Computed values

HfNi3 (P63/mmc, no. 194), Ta_Hf, 1 in 6 / r2SCAN / density of states within about 0.4 eV of the Fermi energy 0.359 states/eV per atom